Simulation summary

When the (110) facet of TiVCN (P4/mmm) (thickness t = 4.1 Å) is calculated with r²SCAN+rVV10, the density of states within about 0.2 eV of the Fermi energy is 0.520 states/eV per atom. We ran revPBE on the (110) facet of NiSiAs (F$\bar{4}$3m) (thickness t = 9.9 Å) (remark: doubtful: it includes the strain energy of another functional's geometry) and found that its specific surface energy is 0.52 J/m2. We ran PBEsol on HfTiSi$_{4}$ (C2/m) and found that its lattice parameter a is 15.61 Å, its unit cell dimension b is 3.592 Å, its c lattice constant is 7.195 Å, its D$_{calc}$ is 6.281 g cm⁻³, its mean distance to the closest neighbouring atom is 2.510 Å and its β (conventional cell) is 117.4 °. When Va$_{\mathrm{N}}^{×}$ (site 4 of 7) in Sc$_{4}$In$_{2}$AlN$_{7}$ (R3m) (supercell size: 42 atoms, reference: pure elements) is calculated with SevenNet-l3i5 (machine-learned potential), the formation energy E$_{f}$ is 3.72 eV.